| formula | symmetry | theory | bulk elastic modulus [GPa] |
|---|---|---|---|
| Co$_{4}$IrGa$_{8}$ | P4/mmm | DFT (r2SCAN) | 128 |
| WMn$_{4}$SiB$_{2}$ | I4/mcm | DFT (r2SCAN) | 156 |
| Sc$_{2}$ZrCo | Cmcm | DFT (r2SCAN) | 78 |
| FeRu2B | P-6m2 | DFT (r2SCAN) | 250 |
| Sc$_{3}$Ni$_{5}$Cu$_{7}$Cd$_{3}$ | P3m1 | DFT (r2SCAN) | 138 |
| NiGa | P2$_{1}$3 | DFT (r2SCAN) | 165 |
| ScVN$_{2}$ | Fd-3m | DFT (r2SCAN) | 240 |
| ScAsO4 | I41/a | DFT (r2SCAN) | 177 |